{"compound": "Ag2SO3", "space_group": "P21/c", "system": "(001) surface, 4.7 Å film", "method": "hybrid DFT (HSE06)", "surface energy [J/m^2]": 0.21}
{"compound": "C54 TiSi2", "space_group": "Fddd", "system": "Pt(Ti) defect, 1 in 12", "method": "DFT (r2SCAN)", "mean density of states in a window of roughly ±0.4 eV centred on E_F [states/eV per atom]": 0.324}
{"compound": "tantalum chromium sulfide (TaCr2S6)", "space_group": "P-31m", "method": "SCAN+rVV10", "cell volume per atom [A^3/atom]": 18.8}
{"compound": "Ti6CO2(001) surface", "space_group": "Pnnm", "system": "13.3 Å film", "method": "MACE-MPA-0 (machine-learned potential)", "surface energy [J/m^2]": 1.92}
{"compound": "barium tin telluride (BaSn2Te3)", "space_group": "C2/c", "system": "(010)-oriented surface, 9.9 Å film", "method": "DFT (LDA)", "ionization energy [eV]": 4.19}
{"compound": "scandium indium aluminum nitride (Sc3In3Al2N8)", "space_group": "P3m1", "system": "neutral O(i) defect, 32-atom cell, from the pure elements", "method": "mBEEF", "remark": "doubtful: it includes the strain energy of another functional's geometry", "E_f [eV]": 0.34}
{"compound": "niobium platinum germanide (NbPtGe)", "space_group": "Pnma", "method": "DFT (LDA)", "mean density of states in a window of roughly ±0.4 eV centred on E_F [states/eV per atom]": 0.648}
{"compound": "Hg4SSeTe2", "space_group": "I-42m", "system": "neutral Te vacancy, 32-atom cell, from the pure elements", "method": "mBEEF", "remark": "doubtful: it includes the strain energy of another functional's geometry", "E_f [eV]": 2.81}
{"compound": "Ca3AsP2", "space_group": "P-62m", "system": "Ga substituting for As, 1 in 6", "method": "DFT (LDA)", "remark": "doubtful: it includes the strain energy of another functional's geometry", "substitution energy E_sub [eV]": 2.03}
{"compound": "indium titanium oxide (In2Ti2O7)", "space_group": "C2/m", "system": "(110)-oriented surface, 10.4 Å film", "method": "MS-B86bl", "calculated band-gap energy [eV]": 3.28}
{"compound": "barium iridium rhodium silicide (BaIrRhSi2)", "space_group": "I-4m2", "system": "neutral Va(Rh) defect, 25-atom cell, from the pure elements", "method": "vdW-DF-cx", "remark": "doubtful: it includes the strain energy of another functional's geometry", "E_f [eV]": 2.34}
{"compound": "magnesium zinc vanadium oxide (MgZnV2O6)", "space_group": "Amm2", "method": "TM", "largest on-site spin moment [Bohr magnetons]": 0.995, "mixing energy relative to MgVO3 and ZnVO3 in the Cmcm structure [meV atom⁻¹]": -0.428}
{"compound": "intermetallic YbIn3", "system": "(111)-oriented slab, about 8 Å thick", "method": "DFT-PBEsol", "remark": "doubtful", "mean density of states in a window of roughly ±0.2 eV centred on E_F [states/eV per atom]": 0.602}
{"compound": "Ga4Te3S", "space_group": "P-3m1", "method": "HSE06+D3(BJ)", "calculated largest gap near E_F [eV]": 0.670, "calculated E_LUMO − E_HOMO [eV]": 0.670}
{"compound": "scandium indium sulfide (ScInS3)", "system": "two-dimensional structure", "method": "OFR2", "electron affinity [eV]": 4.38}
{"compound": "intermetallic TaIrCo", "space_group": "P63/mmc", "system": "Nb(Ta) defect, 25% Nb", "method": "hybrid DFT (HSE06)", "mean density of states in a window of roughly ±0.4 eV centred on E_F [states/eV per atom]": 0.510}
{"compound": "BaBiS2F(100) surface", "space_group": "P4/nmm", "system": "10.3 Å film", "method": "HISS", "electron affinity [eV]": 4.58}
{"compound": "Cd2Zn2S3Se", "space_group": "P2", "system": "Sb(Se) defect, 1 in 4", "method": "RS-DDH", "calculated E_LUMO − E_HOMO [eV]": 0.871, "M_tot per cell [Bohr magnetons]": 1, "largest on-site spin moment [Bohr magnetons]": 0.259}
{"compound": "intermetallic TiV2Mn", "space_group": "Immm", "method": "DFT (LDA)", "mean density of states in a window of roughly ±0.4 eV centred on E_F [states/eV per atom]": 1.048}
{"compound": "intermetallic TiNi2", "space_group": "P63/mmc", "method": "HSE03", "mean density of states in a window of roughly ±0.4 eV centred on E_F [states/eV per atom]": 0.957}
{"compound": "Ti4Ta2MoWAl16", "space_group": "Pm", "method": "PET-OMAD-S (machine-learned potential)", "Hill shear modulus [GPa]": 70.24, "Young's modulus E in the Hill approximation [GPa]": 176.0, "highest Γ-point phonon frequency of the simulation cell [cm-1]": 398.1, "VRH Poisson's ratio": 0.253, "longitudinal sound speed in the polycrystalline material [km s⁻¹]": 6.112, "polycrystalline transverse sound velocity [km s⁻¹]": 3.517}
{"compound": "lanthanum oxide (LaO2)", "space_group": "Immm", "system": "(010)-oriented surface, 13.2 Å film", "method": "r2SCAN+rVV10", "surface energy [J/m^2]": 0.77}
{"compound": "LaRuIn4", "space_group": "Pmma", "method": "DFT-PBEsol", "remark": "without LO-TO splitting", "maximum zone-center phonon frequency (no LO-TO splitting) [cm-1]": 253}
{"compound": "magnesium cadmium zinc oxide (MgCd2Zn3O6)", "space_group": "Pm", "method": "HISS", "calculated largest gap near E_F [eV]": 2.640, "calculated E_LUMO − E_HOMO [eV]": 2.640}
{"compound": "intermetallic HfZrCoNi", "space_group": "Amm2", "method": "DFT-PBEsol", "cell volume per atom [A^3/atom]": 15.7}
{"compound": "tetragonal TiRh", "method": "SG4", "mean density of states in a window of roughly ±0.4 eV centred on E_F [states/eV per atom]": 1.126}
{"compound": "Ni5InP", "space_group": "P4/mmm", "system": "neutral In vacancy, 28-atom cell, from the pure elements", "method": "vdW-DF2", "remark": "doubtful: it includes the strain energy of another functional's geometry", "E_f [eV]": 0.45}
{"compound": "platinum tin niobium sulfide (PtSnNb2S8)", "space_group": "Pm", "method": "DFT (LDA)", "remark": "doubtful: it includes the strain energy of another functional's geometry", "enthalpy of formation [eV atom⁻¹]": -0.80}
{"compound": "RbCa2Cl5", "space_group": "Immm", "system": "(100) surface, 4.2 Å film", "method": "HSE12", "electron affinity [eV]": 1.54}
{"compound": "intermetallic MnPdNi4", "space_group": "P4mm", "method": "DFT-PBEsol", "polycrystalline transverse sound velocity [km s⁻¹]": 2.764, "θ_D^el [K]": 407.3}
{"compound": "intermetallic CaMg2Cu2", "space_group": "I4/mmm", "system": "neutral Cu(i) defect, 25-atom cell, from the pure elements", "method": "optB86b-vdW", "remark": "doubtful: it includes the strain energy of another functional's geometry", "E_f [eV]": 1.04}
{"compound": "hafnium nickel silicide (HfNi2Si2)", "space_group": "I4/mmm", "system": "Cu(Ni) defect, 25% Cu", "method": "DFT (r2SCAN)", "cell length a [Å]": 3.717, "c-axis lattice parameter [Å]": 9.767, "average distance from the impurity site to the 4 nearest atoms [Å]": 2.295, "relative variation of the volume per atom [%]": 1.118}